Computed values

BaB6 [Pm-3m], (311) surface, 5.1 Å film by DFT (PBEsol) -> surface energy γ 2.27 J/m²
CsO3 [P21/c, no. 14], (001)-oriented surface, film 7.7 angstroms in thickness by rVV10 (remark: doubtful: it includes the strain energy of another functional's geometry) -> surface energy γ 0.24 J/m²
TiZr3Se2Te6 [P2/m, no. 10] by DFT-LDA -> DOS within ~0.4 eV of E_F 0.380 states/eV per atom
WTiN2 [P3m1, no. 156], neutral Ti-on-W antisite defect (site 1 of 2), 32-atom supercell by OFR2 -> DOS within ~0.4 eV of E_F 0.542 states/eV per atom
GaAlTeSe4 [I-4, no. 82] by r2SCAN meta-GGA -> hole effective mass (harmonic mean over directions) 0.977 m_e, Voigt–Reuss–Hill shear modulus 21.34 GPa, Young's modulus (Voigt–Reuss–Hill average) 48.32 GPa, alloy formation enthalpy from the I4/m parent compounds Al2TeSe4 and Ga2TeSe4 1.874 meV per atom, Poisson's ratio (Hill) 0.132, speed of sound (longitudinal, polycrystalline) 3.248 km s⁻¹
VTi2Si2Ge [Cmmm, no. 65], (100)-oriented surface, film 10.6 angstroms in thickness by DFT (PBEsol) -> workfunction 4.08 eV
PtRh3Mn [P21/m, no. 11], (010)-oriented surface, film 5.7 angstroms in thickness by r2SCAN meta-GGA (remark: not the ground state; doubtful) -> theoretical energy gap 0.00 eV
CoPt3 [Pm-3m], Nb substituting for Co, 25% Nb by DFT (PBEsol) -> DOS within ~0.4 eV of E_F 1.252 states/eV per atom, spin polarization near the Fermi level -44.46 %, total magnetization of the cell 8.901 μB, max. atomic spin moment m_s 2.038 μB
ReRb2Br6 [Fm-3m, no. 225] by HSE06 hybrid DFT (remark: not the ground state) -> theoretical energy gap 2.47 eV
Ga3NiSc3Ge2 [P31m, no. 157], Si on the Ge site, 1/6 substitution by DFT (PBEsol) -> substitutional energy 0.01 eV
W2Nb2Ge3Si5 [Pmm2, no. 25], As on the Ge site (site 2 of 3), 1/6 substitution by r2SCAN meta-GGA -> DOS within ~0.4 eV of E_F 0.258 states/eV per atom
Cu3YO4 [Pm-3n, no. 223], neutral O-site vacancy, 32-atom supercell by HSE06 hybrid DFT (remark: doubtful: the average over energy may be far from the value at the Fermi level itself, and can even change the other way) -> DOS within ~0.4 eV of E_F 0.263 states/eV per atom
Ba6Au2Al [Fmmm], (100) surface, 8.5 Å film by DFT (PBEsol) -> surface energy γ 0.44 J/m²
CdPbI4 [C2/m, no. 12], free-standing 2D crystal, 1-layer-thick film by HSE06+D3 -> theoretical energy gap 3.19 eV
Sn4Pd2Ir, slab model of the (10-11) surface, ca. 11 Å thick, in the ordered crystal's own setting by r2SCAN meta-GGA -> workfunction 4.36 eV
MoWSe2Te2 [C2/m, no. 12] by HSE06+D3 -> theoretical E_g (direct) 1.565 eV
half-Heusler RuHfSb, (110)-oriented surface, film 13.2 angstroms in thickness by HSE06 hybrid DFT -> workfunction 4.00 eV
cotunnite HfO2 [Pnma], Au substituting for Hf, 1 in 8 by r2SCAN meta-GGA -> a-axis lattice constant 5.648 Å, unit cell dimension b 3.350 Å, c-axis lattice parameter 6.437 Å, average bond length at the dopant site (9 nearest neighbors) 2.392 Å, atomic volume change ΔΩ/Ω_0 2.355 %
LaY6LuSi8 [Cm] by optB88-vdW -> theoretical energy gap 0.00 eV
Zr3TaS8 [R-3m], Nb substituting for Ta, 1 in 4 by optB88-vdW -> substitutional energy 0.27 eV
Al2AuCa [Cmcm, no. 63], (001)-oriented surface, film 3.5 angstroms in thickness by DFT (PBEsol) -> workfunction 3.89 eV
ZnAg2ScF7 [Imm2, no. 44], Cu on the Zn site, 1/4 substitution by MACE-MPA-0 (machine-learned potential) -> substitutional energy 2.49 eV
NbTe2 [P63/mmc, no. 194] by PBEsol+DMFT -> maximum PM-phase persistent d-shell moment 0.265 μB, largest instantaneous d-electron local moment 1.776 μB, quasi-particle mass in units of the bare band mass 1.153
Lu4Sr3O9 [R3, no. 146] by HSE06 hybrid DFT -> ρ 7.399 g/cc, average nearest-neighbor distance ⟨d_NN⟩ 2.241 Å, a-axis lattice constant 5.882 Å, c-axis lattice parameter 24.87 Å, mean interatomic distance between strontium and its 3 nearest neighbouring atoms 2.486 Å
Cu2CaSrP2 [P-3m1, no. 164] by r2SCAN meta-GGA -> enthalpy of formation -0.98 eV atom⁻¹
CaBaLi2P2 [P-3m1, no. 164], (11-20)-oriented surface, film 8.8 angstroms in thickness by HSE06 hybrid DFT -> ionization potential (IP) 3.52 eV
FeSi-type RuSi [P213], Pd substituting for Si, 12.5% Pd by DFT (PBEsol) -> theoretical E_gap (HOMO-LUMO) 0.000 eV
ZrNi2Al5 [I4/mmm], (100) surface, 6.0 Å film by PET-MAD-S 1.6 (machine-learned potential) -> surface energy γ 1.87 J/m²
TlPbRbBr6 [P312, no. 149], (11-20)-oriented surface, film 3.8 angstroms in thickness by PET-OMAD-S (machine-learned potential) -> surface energy γ 0.11 J/m²
MnZr2Hf3 [Cmmm, no. 65] by r2SCAN+rVV10 -> DOS within ~0.2 eV of E_F 0.562 states/eV per atom
TiZr3N4 [P-1, no. 2], neutral Ti-site vacancy, 32-atom supercell by r2SCAN+D3(BJ)-ATM -> DOS within ~0.4 eV of E_F 0.304 states/eV per atom
Ba2Bi [I4/mmm], Sn substituting for Bi, 1 in 10 by MACE-MPA-0 (machine-learned potential) -> substitutional energy 0.79 eV